| Compound | Functional | Length of the newly formed Ir–Cl bond in the first product [angstrom] | First-product Mayer bond order for the newly created Ir–Cl bond | Partial atomic charge (Hirshfeld) on Ir in product 1 [e] | Newly formed Si–H bond distance in product 2 [angstrom] | Mayer bond index for the Si-H bond formed in the second product | Charge on the silicon centre in the second product by Hirshfeld partitioning [e] |
|---|---|---|---|---|---|---|---|
| metathesis reaction IrH(CO)<sub>4</sub> + SiH<sub>2</sub>Cl<sub>2</sub> → IrCl(CO)<sub>4</sub> + SiH<sub>3</sub>Cl in the gas phase | ωB97X-D3(BJ) | 2.38 | 0.70 | 0.06 | 1.48 | 0.95 | 0.34 |